Computed values

compound & space group & method & E_f [eV atom⁻¹] \\
\hline
Ni₄PtAu & P4/mmm & r2SCAN meta-GGA & 0.0 \\